We ran r²SCAN on K2NiP (potassium nickel phosphide) in P-6m2, #187 and found that its formation energy is -0.4 eV atom⁻¹.
We ran r2SCAN+U on LiCuO2 (lithium copper oxide) in Fd-3m, #227 and found that its net magnetic moment μ is 0.5 μB/atom.